First-principles data

With r²SCAN+rVV10, we obtain for NaPb2SbTe4 in C2/m a lowest optical phonon frequency of 25 cm-1 and a top of the phonon spectrum at Γ with the LO–TO correction applied of 164 cm-1. With HSE06, we obtain for Na2Pd(CN)4 in I4_1/a an ε_inf of 2.40, a minimum optical phonon frequency at q = 0 of -12 cm-1 and a top of the phonon spectrum at Γ with the LO–TO correction applied of 2268 cm-1. Calculations on Li2ZnO2 in P42/nmc with r²SCAN+D4 yield a ρ_calc of 3.89 g/cc and a formation energy with respect to competing phases of 44 meV/atom. Calculations on RbHg3 in P63/mmc with phonons alone in r²SCAN, at 300 K yield an electron mean free path λ at 300 K (r2SCAN) of 3.6 nm.